Simulation summary

Q: What does DFT-r2SCAN give for Cl trapped at a vacancy of Hf in HfB2 (space group P6/mmm) (Cl next to 4 B and 2 Hf)?
A: The d_min(Cl-B) is 1.96 Å, the d_min(Cl-Hf) is 2.46 Å and the distance from Cl to the nearest ideal Hf lattice site (vacant) is 0.84 Å.